First-principles data

At the hybrid DFT (HSE06) level, beryllium cadmium sulfide (BeCd6S7) (R3) shows a heat of formation of -0.8 eV atom⁻¹.

According to DFT (r2SCAN), GeSc2Te4 (R3m) (remark: doubtful: it includes the strain energy of another functional's geometry) has a heat of formation of -1.0 eV atom⁻¹.

According to BEEF-vdW, Hf2ZrNi4Ge2Si2 (Immm) has a heat of formation of -0.8 eV atom⁻¹.

At the r2SCAN+rVV10 level, SnPb4Se4Te (R3m) shows a heat of formation of -0.6 eV atom⁻¹.

According to r2SCAN+rVV10, CsAs4N3O6 (P6/mmm) has a heat of formation of -1.1 eV atom⁻¹.

At the PET-OMAD-S (machine-learned potential) level, indium gallium aluminum antimonide (In2Ga4AlSb7) (R3m) shows a heat of formation of -0.1 eV atom⁻¹.

According to r2SCAN-L, SnTiSSe3 (Pm) (remark: doubtful: it includes the strain energy of another functional's geometry) has a heat of formation of -0.8 eV atom⁻¹.

At the DFT-PBEsol level, cesium platinum fluoride (CsPtF6) (R-3m) shows a heat of formation of -1.8 eV atom⁻¹.

At the SevenNet-0 (machine-learned potential) level, TaNbCN (R-3m) shows a heat of formation of -0.8 eV atom⁻¹.

According to PBEsol+D3, In2Ga3Al3As8 (P3m1) (remark: doubtful: it includes the strain energy of another functional's geometry) has a heat of formation of -0.3 eV atom⁻¹.

At the DFT-PBEsol level, aluminium monoxycarbide (Al2CO) (R-3m) shows a heat of formation of -1.3 eV atom⁻¹.

At the WC level, calcium gallium tantalum oxide (Ca2GaTaO6) (I4/m) (remark: doubtful: it includes the strain energy of another functional's geometry) shows a heat of formation of -2.8 eV atom⁻¹.

According to hybrid DFT (HSE06), Cd7PbS7Se (R3m) (remark: doubtful: it includes the strain energy of another functional's geometry) has a heat of formation of -0.7 eV atom⁻¹.

According to r2SCAN-L, molybdenum tin sulfide (MoSnS4) (Pmmn) (remark: doubtful: it includes the strain energy of another functional's geometry) has a heat of formation of -0.4 eV atom⁻¹.

According to DFT-PBEsol, BeCdGe2P4 (I-4) has a heat of formation of -0.2 eV atom⁻¹.

At the rev-vdW-DF2 level, niobium tin platinum sulfide (NbSnPt2S8) (C2/m) (remark: doubtful: it includes the strain energy of another functional's geometry) shows a heat of formation of -0.6 eV atom⁻¹.

According to DFT-PBEsol, hafnium tin arsenide (Hf6Sn2As) (P-62m) has a heat of formation of -0.6 eV atom⁻¹.

According to GAM, silver indium tin antimonide (Ag6In2SnSb) (P-6m2) has a heat of formation of 0.2 eV atom⁻¹.

According to SevenNet-0 (machine-learned potential), BaAg2GeSSe3 (Cm) has a heat of formation of -0.8 eV atom⁻¹.

According to SCAN, Sn3PtS7Te (R3m) (remark: doubtful: it includes the strain energy of another functional's geometry) has a heat of formation of -0.4 eV atom⁻¹.

At the DFT-PBEsol level, GaAlAsSb (P3m1) shows a heat of formation of -0.2 eV atom⁻¹.

At the DFT-PBEsol level, LaYScAlO6 (R3) shows a heat of formation of -3.5 eV atom⁻¹.

At the DFT-PBEsol level, Y4As3P (Pm-3m) shows a heat of formation of -1.6 eV atom⁻¹.

According to GAM, stannous selenide (SnSe) (Imm2) (remark: doubtful: it includes the strain energy of another functional's geometry) has a heat of formation of -0.3 eV atom⁻¹. In the lab, SnSe (Pnma) shows a formation enthalpy of -21.5 kcal/mol (298 K).